First-principles data

crystal & case & theory & remark & internal electric field along the film normal (positive along the polarization) [MV/cm] \\
\hline
short-circuited Mo/o-Hf$_{0.5}$Zr$_{0.5}$O$_{2}$/Mo heterostructure (polar Pca2_1 phase, all layers (001)-oriented) & 8 cation layers thick, ordered alloy, bcc Mo strained to match the film, abrupt interfaces, single domain, polarization referenced to cubic fluorite & PBEsol on r²SCAN+rVV10 geometries & not checked against measurements; the electrode is strained by up to 5.6% & 1.4 \\
a shorted capacitor of tetragonal (P4mm) PbTiO3 (001) between Pt(001) electrodes & 25 cation planes thick, ending in PbO, fcc Pt strained to fit the film, abrupt single-domain model & TASK on r²SCAN+rVV10 geometries & not checked against measurements & -0.9 \\
short-circuited Pt(001)/PbZr$_{0.5}$Ti$_{0.5}$O$_{3}$(001)/Pt(001) capacitor with a tetragonal P4mm film & 17 cation planes thick, ending in (Zr,Ti)O2, ordered alloy, fcc Pt strained to fit the film, abrupt single-domain model & RPBE on r²SCAN+rVV10 geometries & not checked against measurements & -1.2 \\
orthorhombic (Pca2_1) Hf$_{0.5}$Zr$_{0.5}$O$_{2}$(001) ferroelectric capacitor with Ti-terminated TiN(111) electrodes at zero bias & abrupt-interface monodomain model, ordered alloy 8 cation planes thick, TiN (rock salt) epitaxially strained to the film, P vs. cubic fluorite, added N coverage of 1/2 per outermost cation at the upper interface, P toward the upper interface & LDA on r²SCAN+rVV10 geometries & not checked against measurements; a band edge is near the Fermi level in r2SCAN+rVV10, so carriers may spill into the film & -2.1 \\
shorted capacitor of wurtzite Al0.67Sc0.33N (0001) on Ti-ended TiN(111) and under Ru(0001) & 8 cation planes thick, ordered alloy with zigzag chains of the rarer cation, rock-salt TiN and hcp Ru strained to fit the film, abrupt single-domain model, polarized away from the top interface & TASK on r²SCAN+rVV10 geometries & not checked against measurements; the bottom electrode is strained by up to 5.6% & 0.4 \\
a shorted capacitor of polar (Pca21) Hf0.5Zr0.5O2 (111) between Cr(111) electrodes & 6 cation planes thick, ordered alloy, bcc Cr strained to fit the film, abrupt single-domain model, polarization counted from cubic fluorite & r²SCAN+rVV10 & not checked against measurements; the electrode is strained by up to 6.0%; sensitive to spin & 2.8 \\
tetragonal (P4mm) BaTiO$_{3}$(001) sandwiched between RuO$_{2}$-terminated SrRuO$_{3}$(001) electrodes under short-circuit conditions & 17 cation planes thick, ending in BaO, cubic perovskite SrRuO3 strained to fit the film, abrupt single-domain model, with Ca in place of all the outermost cations at its top interface, polarized toward the top interface & RPBE on r²SCAN+rVV10 geometries & not checked against measurements; sensitive to spin; a band edge may be pinned at the Fermi level & -2.1 \\
tetragonal (P4mm) PbTiO$_{3}$(001) sandwiched between SrO-terminated SrVO$_{3}$(001) electrodes under short-circuit conditions & thickness 17 cation planes, terminated by TiO$_{2}$, SrVO$_{3}$ in the cubic perovskite structure strained to match the ferroelectric, abrupt junctions, single-domain state & r²SCAN+rVV10 & not checked against measurements; sensitive to spin; carriers spilled into the film in r2SCAN+rVV10, so barriers and fields reflect a pinned band edge, not the interface & -4.2 \\